Relaxed structures from a DFT study of these cases:
- an O vacancy with added H near the interface of Al2O3 on Al0.25Ga0.75N(0001)
- an O vacancy near the interface of Al2O3 on Al0.25Ga0.75N(0001)

They can include metastable forms and reference structures, such as a clean host or a free molecule. Learned potentials proposed many of the starting structures, and made any amorphous part.

A periodic cell (Al71Ga56H4N75O79), relaxed in r2SCAN:
285
Lattice="11.4785 0 0 -0.4415 11.47 0 -0.3357 -0.4538 23.5157" pbc="T T T"
N 3.49 0.895 0.015
N 5.574 3.189 0.035
N 8.721 2.41 0.147
N 2.525 4.011 0.124
N 10.948 4.807 0.119
N 7.84 5.506 0.064
N 0.8 10.099 0.059
N 0.355 1.693 0.196
N 4.707 6.303 0.199
N 6.916 8.605 0.183
N 6.534 0.175 0.315
N 1.733 7.091 0.277
N 10.038 7.855 0.323
N 3.946 9.34 0.256
N 9.113 10.933 0.325
Al 5.173 1.469 0.73
Ga 2.18 2.189 0.727
Ga 7.346 3.73 0.69
Ga 10.473 3.015 0.751
Ga 4.32 4.476 0.768
Ga 1.219 5.265 0.813
Ga 9.567 6.012 0.814
Ga 6.535 6.775 0.781
Al 3.484 7.584 0.848
Ga 2.563 10.634 0.764
Ga 10.955 11.349 0.806
Al 8.282 0.73 0.88
Ga 0.352 8.361 0.853
Ga 8.664 9.103 0.9
Al 5.663 9.849 0.864
N 5.171 1.402 2.672
N 2.154 2.176 2.7
N 10.514 2.977 2.702
N 7.395 3.734 2.685
N 4.316 4.499 2.724
N 6.521 6.807 2.734
N 3.397 7.568 2.732
N 5.658 9.902 2.747
N 2.553 10.676 2.723
N 10.947 11.379 2.748
N 8.238 0.691 2.757
N 1.24 5.311 2.763
N 9.61 6.021 2.765
N 0.393 8.312 2.793
N 8.723 9.099 2.814
Al 6.501 0.192 3.345
Al 3.444 0.94 3.34
Ga 5.637 3.202 3.326
Ga 2.552 3.983 3.348
Ga 0.365 1.706 3.353
Ga 8.732 2.482 3.354
Ga 10.949 4.753 3.382
Ga 7.829 5.509 3.361
Ga 4.751 6.291 3.356
Al 1.685 7.053 3.379
Ga 10.066 7.815 3.385
Ga 6.949 8.588 3.406
Ga 3.87 9.37 3.356
Ga 0.808 10.123 3.396
Ga 9.161 10.899 3.395
N 6.523 0.183 5.244
N 3.411 0.902 5.256
N 0.318 1.727 5.309
N 8.786 2.48 5.309
N 5.648 3.221 5.283
N 2.555 3.981 5.3
N 10.933 4.708 5.342
N 7.812 5.55 5.313
N 4.8 6.32 5.309
N 1.676 7.04 5.275
N 10.037 7.845 5.336
N 3.846 9.389 5.306
N 0.832 10.132 5.339
N 9.172 10.843 5.347
N 6.989 8.568 5.351
Ga 8.285 0.688 5.933
Ga 5.182 1.436 5.912
Ga 2.104 2.197 5.947
Al 10.505 2.956 5.945
Ga 7.42 3.736 5.925
Ga 4.33 4.517 5.908
Ga 1.233 5.258 5.946
Ga 9.608 6.027 5.92
Al 6.531 6.815 5.912
Ga 3.442 7.581 5.933
Ga 0.357 8.331 5.928
Al 8.729 9.09 5.934
Ga 5.64 9.873 5.929
Al 2.558 10.636 5.926
Ga -0.086 -0.077 5.956
N 6.539 6.822 7.79
N 8.743 9.095 7.829
N 2.577 10.609 7.823
N -0.049 -0.05 7.909
N 8.289 0.712 7.889
N 5.173 1.451 7.86
N 2.067 2.234 7.924
N 10.502 2.896 7.854
N 7.452 3.7 7.872
N 4.29 4.512 7.851
N 1.271 5.225 7.92
N 9.629 6.009 7.864
N 3.454 7.62 7.89
N 0.367 8.316 7.875
N 5.595 9.878 7.876
Ga 6.512 0.194 8.523
Ga 3.408 0.926 8.509
Al 0.339 1.688 8.541
Al 8.752 2.449 8.491
Ga 5.647 3.242 8.458
Al 2.594 3.973 8.485
Ga 10.931 4.703 8.47
Ga 7.825 5.533 8.465
Ga 4.801 6.31 8.475
Ga 1.695 7.051 8.506
Ga 10.069 7.806 8.466
Ga 6.954 8.606 8.493
Al 3.867 9.384 8.477
Ga 0.816 10.098 8.523
Ga 9.198 10.886 8.49
N 8.789 2.45 10.379
N 5.62 3.284 10.385
N 2.673 3.981 10.4
N 10.914 4.67 10.449
N 7.812 5.551 10.387
N 4.835 6.299 10.4
N 10.085 7.769 10.42
N 6.924 8.715 10.43
N 3.858 9.421 10.375
N 9.23 10.87 10.419
N 6.462 0.212 10.486
N 3.378 0.888 10.472
N 0.314 1.676 10.491
N 1.713 7.024 10.488
N 0.854 10.04 10.486
Ga 1.259 5.193 10.896
Ga 9.578 5.989 10.937
Ga 5.14 1.529 11.037
Ga 7.433 3.726 11.007
Al 4.414 4.573 10.986
Ga 3.527 7.598 10.953
Ga 8.744 9.109 10.969
Al 5.585 9.927 11.025
Ga 8.285 0.668 11.117
Ga 2.098 2.221 11.059
Al 10.464 2.912 11.066
Ga 0.357 8.256 11.131
Al 2.548 10.602 11.095
Ga -0.064 -0.193 11.158
Ga 6.578 6.896 11.295
H 8.41 0.39 12.619
O 7.152 2.802 12.669
O 1.153 4.973 12.732
O 4.752 4.718 12.771
O 3.892 7.476 12.783
O 9.049 8.838 12.787
O 5.246 9.926 12.773
O 4.606 1.952 12.85
O 10.417 2.967 12.887
O 8.177 4.708 12.877
O 2.52 10.766 12.891
O 1.829 2.399 12.983
O 9.03 5.951 13.039
O 0.209 7.841 13.031
O -0.292 10.676 12.962
Al 8.029 7.576 13.451
Al 5.641 3.263 13.611
Al 8.692 3.011 13.736
Al 0.501 3.526 13.656
Al 3.993 6 13.786
Al 0.833 6.358 13.784
Al 5.127 8.396 13.79
Al 10.528 9.143 13.919
Al 4.065 10.858 13.872
Al 3.244 2.149 14.008
Al 1.089 11.098 14.143
O 8.693 1.356 14.593
O -0.37 5.384 14.636
O 6.9 8.521 14.615
O 2.416 6.173 14.654
O 5.568 0.453 14.817
O 4.115 3.495 14.856
O 5.109 6.81 14.86
O 4.144 9.396 14.927
O 3.136 0.619 14.971
O 0.446 0.784 15.032
Al 9.339 5.707 14.963
O 9.552 7.585 14.957
O 9.437 10.21 15.036
O 6.697 2.988 15.077
O 0.707 9.61 15.102
Al 10.147 0.477 15.193
O 9.091 3.933 15.196
Al 7.079 1.136 15.397
O 0.873 3.339 15.392
O 7.509 5.851 15.537
Al 7.963 9.553 15.725
Al 6.489 7.236 15.993
Al 7.495 4.136 16.229
Al -0.101 4.713 16.328
Al 4.559 0.78 16.368
Al 2.343 6.348 16.429
O 7.242 11.002 16.35
Al 0.546 1.907 16.54
Al 4.353 3.86 16.589
Al 3.979 9.067 16.625
O 10.308 1.272 16.75
O 2.48 8.102 16.743
Al 0.954 9.121 16.764
O 9.729 5.745 16.854
O 0.743 6.104 16.915
Al 9.595 7.523 16.931
O 7.924 8.204 16.896
O 6.199 1.384 17.021
O 3.827 2.263 17.143
O 5.924 4.437 17.247
O 5.278 7.944 17.196
O 3.279 5.122 17.283
O 10.768 8.809 17.294
O 3.97 10.707 17.33
O -0.217 3.399 17.542
O 8.48 3.719 17.723
Al 7.181 0.282 17.892
Al 9.614 2.388 17.927
O 1.509 1.32 17.976
O 1.554 9.822 18.341
O 8.498 1.101 18.618
Al 9.065 5.261 18.584
Al 3.263 2.247 18.82
O 9.697 7.169 18.879
Al 5.063 7.595 18.935
Al 10.264 9.22 18.993
Al 1.514 -0.074 19.096
Al 5.879 4.562 19.073
O 5.91 10.736 19.084
O 2.093 3.603 19.196
Al 2.917 5.231 19.244
O 3.742 8.761 19.224
O 8.669 10.03 19.197
Al 4.098 10.606 19.237
O -0.639 10.932 19.193
Al 0.264 3.381 19.331
O 4.637 5.937 19.307
O 1.69 6.581 19.359
O 3.388 0.543 19.484
O 10.55 2.074 19.474
O 4.773 3.205 19.534
O 10.644 4.872 19.474
Al 1.946 8.385 19.512
Al 9.841 0.405 19.558
O 7.512 5.158 19.588
Al -0.184 6.594 19.684
Al 7.1 9.626 19.727
O 6.49 8.031 19.79
O 0.124 8.442 19.945
O 1.578 -0.335 21.019
O 6.706 2.013 21.212
O 0.535 3.545 21.213
O 3.03 5.048 21.172
O 3.987 10.543 21.191
O 9.279 0.538 21.282
O 2.054 8.606 21.333
O 3.39 2.218 21.431
Al 5.215 2.862 21.428
O 5.78 4.69 21.416
O 8.929 3.784 21.467
Al 7.579 5.061 21.522
O 10.809 6.3 21.451
O 7.224 9.689 21.495
Al 3.173 0.39 21.553
O 8.008 6.859 21.605
O 4.814 7.574 21.586
O 10.013 9.207 21.606
Al 0.473 9.528 21.627
Al 10.586 4.479 21.727
Al 8.325 2.052 21.767
Al 2.225 3.568 21.76
Al 4.454 5.826 21.848
Al 6.616 8.005 21.756
Al 3.667 8.936 21.913
Al 9.621 7.471 22.013
Al 8.74 10.407 22.024
H 0.015 1.216 22.69
H 6.226 -0.297 22.805
H 1.362 6.654 22.772
